a bilayer of H-WSTe (S-W-Te from the bottom) on MoSe2 in AbA BaB stacking, sites lettered from the bottom, anions in capitals, strained to a common lattice; rev-vdW-DF2 with spin-orbit coupling (remark: not checked against measurements); Γ-point valence band edge referenced to the upper vacuum level -3.898 eV; projected weight of the highest-energy valence band state on layer 1 from the bottom 53 %; projected weight of the highest-energy valence band state on layer 2 from the bottom 47 %; conduction band edge at a fraction 0.56 of the path from Γ to K with respect to the vacuum level above the slab -3.354 eV; fraction of the CBM state localized on layer 1 from the bottom 6 %; fraction of the CBM state localized on layer 2 from the bottom 94 %
diamond cubic Si (Fd-3m), C on Si's site next to Zn on Si's site, charge -1, spin 1/2, about Cs symmetry, nucleus: Si with 4 Si at 2.36 to 2.38 Å, 3.9 Å from the atom with the most spin, mean of 2 alike; HSE06 (remark: the isotropic part lacks core polarization); ²⁹Si isotropic hyperfine coupling constant -17.8 MHz; b(²⁹Si) (A∥ = a + 2b) -4.63 MHz